Calculated properties

cubic Sc2O3 (Ia-3), interstitial Pt, in the growth that favours it most, with chemical potentials relative to the elements of 0 eV for Pt
functional: r2SCAN with HSE06 band edges
remark: a lower state may be missing; not checked against measurements
energy of formation for net charge +2 with the electron chemical potential at the VBM: 0.34 eV
energy of formation for net charge +1 with the electron chemical potential at the VBM: 3.12 eV
energy of formation for net charge 0 with the electron chemical potential at the VBM: 5.45 eV
energy of formation for net charge -1 with the electron chemical potential at the VBM: 10.57 eV
formation energy for EF in the middle of the band gap: 5.45 eV

ordered AlSb₀.₇₅As₀.₂₅ (P4̄3m, cubic), P substituting for Al, alloy with ordered site occupancies, growth conditions best suited to forming the defect, μ_P − μ_P(elemental) = -0.98 eV, μ_Al − μ_Al(elemental) = -0.48 eV
functional: r2SCAN+rVV10 with HSE06 band edges
remark: the defect may not keep this charge in a larger cell; not checked against measurements
energy of formation for net charge -1 with the electron chemical potential at the VBM: 4.46 eV

3R-MoS2 (R3m), Au on Mo's site, in the growth that favours it most, with chemical potentials relative to the elements of -0.18 eV for Au and -2.97 eV for Mo
functional: r2SCAN+rVV10 with HSE06 band edges
remark: not checked against measurements
energy of formation for net charge +1 with the electron chemical potential at the VBM: 4.19 eV
energy of formation for net charge 0 with the electron chemical potential at the VBM: 4.37 eV
energy of formation for net charge -1 with the electron chemical potential at the VBM: 5.01 eV
energy of formation for net charge -2 with the electron chemical potential at the VBM: 6.25 eV
energy of formation for net charge -3 with the electron chemical potential at the VBM: 7.89 eV
formation energy for EF in the middle of the band gap: 4.30 eV

C-type Dy₂O₃, Pd at an interstitial site, dopant-favourable growth limit, μ_Pd − μ_Pd(elemental) = 0 eV
functional: r2SCAN with HSE06 band edges
remark: a lower state may be missing; the guest's 4f shell is frozen; not checked against measurements
energy of formation for net charge +2 with the electron chemical potential at the VBM: -1.49 eV
energy of formation for net charge +1 with the electron chemical potential at the VBM: 0.66 eV
energy of formation for net charge 0 with the electron chemical potential at the VBM: 3.51 eV
energy of formation for net charge -1 with the electron chemical potential at the VBM: 8.70 eV
energy of formation for net charge -2 with the electron chemical potential at the VBM: 12.83 eV
formation energy for EF in the middle of the band gap: 3.38 eV

zinc-blende ZnS, K at an interstitial site, dopant-favourable growth limit, μ_K − μ_K(elemental) = -1.24 eV
functional: r2SCAN with HSE06 band edges
remark: a lower state may be missing; not checked against measurements
energy of formation for net charge +1 with the electron chemical potential at the VBM: 1.79 eV
formation energy for EF in the middle of the band gap: 3.48 eV

rhombohedral Bi₂Te₃ (R3̄m, rhombohedral), N substituting for Te, 6c site, nearest neighbors 3 Bi + 2 Te, mean bond length 3.36 Å, growth limit giving the lowest formation energy, Δμ(N) = -1.03 eV and Δμ(Te) = -0.45 eV vs. the elemental phases
functional: r2SCAN+rVV10 with HSE06 band edges
remark: not checked against measurements
energy of formation for net charge +1 with the electron chemical potential at the VBM: 4.03 eV
energy of formation for net charge -1 with the electron chemical potential at the VBM: 3.67 eV
formation energy for EF in the middle of the band gap: 3.24 eV

ordered Ga₀.₈₇₅Al₀.₁₂₅As (F4̄3m, cubic), Rh substituting for Al, alloy with ordered site occupancies, growth conditions best suited to forming the defect, μ_Rh − μ_Rh(elemental) = -1.3 eV, μ_Al − μ_Al(elemental) = -1.03 eV
functional: r2SCAN with HSE06 band edges
remark: not checked against measurements
energy of formation for net charge +2 with the electron chemical potential at the VBM: 1.99 eV
energy of formation for net charge -1 with the electron chemical potential at the VBM: 3.50 eV
energy of formation for net charge -2 with the electron chemical potential at the VBM: 4.89 eV

MgZnSe2 (P-4m2), Cd on Zn's site, an ordered alloy, in the growth that favours it most, with chemical potentials relative to the elements of 0 eV for Cd and -0.2 eV for Zn
functional: r2SCAN+rVV10 with HSE06 band edges
remark: not checked against measurements
energy of formation for net charge +2 with the electron chemical potential at the VBM: 0.76 eV
energy of formation for net charge 0 with the electron chemical potential at the VBM: -0.03 eV
formation energy for EF in the middle of the band gap: -0.03 eV

wurtzite InN, Bi substituting for In, μ_Bi − μ_Bi(elemental) = -0.17 eV, μ_In − μ_In(elemental) = 0 eV
functional: r2SCAN with HSE06 band edges
remark: an unsure finite-size correction; not checked against measurements
energy of formation for net charge +2 with the electron chemical potential at the VBM: 0.22 eV
formation energy for EF in the middle of the band gap: 0.90 eV

zinc-blende GaSb, Se substituting for Sb, dopant-favourable growth limit, (Δμ_Se, Δμ_Sb) = (-1.35, -0.42) eV with respect to the elements
functional: r2SCAN+rVV10 with HSE06 band edges
remark: an unsure finite-size correction; not converged with the cell's size; not checked against measurements
energy of formation for net charge 0 with the electron chemical potential at the VBM: 1.24 eV